When KSbSe2 in R-3m is calculated with r2SCAN, the ΔEf is -0.78 eV/atom. When orthorhombic perovskite scandium orthoaluminate is calculated with r2SCAN, the ΔEf is -3.57 eV/atom. When CaAl2Ge2 in P-3m1 is calculated with r2SCAN, the ΔEf is -0.48 eV/atom. We ran r2SCAN+rVV10 on monoclinic ordered In₀.₅Ga₀.₅S in Cm, monoclinic and found that its ΔEf is -0.69 eV/atom. When monoclinic NiPtP₄ in P2/m, monoclinic is calculated with r2SCAN+rVV10, the ΔEf is -0.57 eV/atom. When Ca2MgSi3N6 in P1 is calculated with PBE, the ΔEf is -1.16 eV/atom. We ran r2SCAN on trigonal LiScZnP₂ in P3m1, trigonal and found that its ΔEf is -1.02 eV/atom. We ran r2SCAN+rVV10 on rhombohedral Ca₂Zn₂Br in R3̄m, rhombohedral and found that its ΔEf is -0.87 eV/atom. We ran r2SCAN+rVV10 on cubic AcAs in Fm3̄m, cubic and found that its ΔEf is -1.78 eV/atom. We ran r2SCAN on tetragonal Cs₂PdCl₂F₄ in I4/mmm, tetragonal and found that its ΔEf is -2.04 eV/atom. We ran r2SCAN on trigonal Rb₆Na₂Sb₂S₉ in P3̄m1, trigonal and found that its ΔEf is -0.93 eV/atom. When orthorhombic Cs₃Sn₂Sb₂Br in Fmmm, orthorhombic is calculated with r2SCAN, the ΔEf is -0.82 eV/atom. We ran r2SCAN on tetragonal Sc₂Tc in I4/mmm, tetragonal and found that its ΔEf is -0.19 eV/atom. When hexagonal LaNiSbH₂ in P6₃/mmc, hexagonal is calculated with r2SCAN, the ΔEf is -0.77 eV/atom. When hexagonal LiSr₂CuSb₂ in P6̄m2, hexagonal is calculated with r2SCAN+rVV10, the ΔEf is -0.96 eV/atom. We ran r2SCAN on orthorhombic CaNb₂O₄ in Pbcm, orthorhombic and found that its ΔEf is -2.91 eV/atom.